According to SG4, a GaScMg(101̄0) slab [P6̄2m] (film 6.0 angstroms in thickness) (remark: doubtful: it includes the strain energy of another functional's geometry) has a surface energy γ of 1.5 J/m2.

At the SevenNet-0 (machine-learned potential) level, FeScGe [I4/mmm] (remark: doubtful: it relaxed to a cell whose proportions differ from the given one's by over 8%) shows a volume per atom of 16 A^3/atom.

At the DFT-HSE06 level, Ru at the Ir position (Ru_Ir) in Al₄GaIr [Fddd] (1 of 4 replaced) shows a substitution energy E_sub of 1.3 eV.

According to DFT-HSE06, Pb₂SrTe₃ [Immm] has a computed band-gap energy of 1.7 eV.

According to DFT-HSE06, ZrHfBa₂F₁₂ [C222] has a formation enthalpy of -4.1 eV atom⁻¹.

According to r2SCAN+D3(BJ)-ATM+SOC, the neutral Rh vacancy (V_Rh) in RhMoZr₂ [P4/mmm] (calculated in a cell of 32 atoms) has an electronic density of states near the Fermi level (within about 0.4 eV) of 0.814 states/eV per atom.

According to r2SCAN+rVV10, a CdMgSe₂(010) slab [Cm] (film 10.6 angstroms in thickness) has an IP of 6.2 eV.

According to DFT-PBEsol, the (010) surface of Co2PtNi4 [Imm2] (3.5 Å film) has an electronic density of states near the Fermi level (within about 0.2 eV) of 1.503 states/eV per atom, an electron spin polarization in an energy window around EF of -73.77 % and a largest on-site spin moment of 1.967 μB.

At the r2SCAN+SOC level, Al at the Cd position (Al_Cd) in InCdSbSe [R3m] (1 of 7 replaced) shows a computed energy gap between occupied and unoccupied states of 0.000 eV.

According to DFT-HSE06, Pb4SnSe5 [C2/m] has a computed band-gap energy of 0.5 eV.

At the DFT-r2SCAN level, Si₂GeC₃ [Cm] shows a volume per atom of 11 A^3/atom.

According to r2SCAN+rVV10, a sheet of CrLiBr₄ [P2/m] (thickness of 2 layers) has an electron affinity (EA) of 5.4 eV.

According to DFT-PBEsol, a Cu₈Fe(100) slab [I4/mmm] (film 7.6 angstroms in thickness) (remark: not the ground state) has a work function Φ of 4.6 eV.

According to DFT-HSE06, the neutral Se vacancy (V_Se) in Y₈GeSe₃S₃ [R3̄m] (calculated in a cell of 30 atoms) has an electronic density of states near the Fermi level (within about 0.4 eV) of 0.378 states/eV per atom.

According to HISS, Mo substituting for Al in V2AlC MAX phase [P63/mmc] (1 in 8) has an electronic density of states near the Fermi level (within about 0.4 eV) of 0.421 states/eV per atom.

According to TM, a neutral Cu-on-Ru antisite defect (Cu_Ru) in Al₄Cu₃Ru [P4/mmm] (calculated in a cell of 32 atoms) has an electronic density of states near the Fermi level (within about 0.4 eV) of 0.293 states/eV per atom.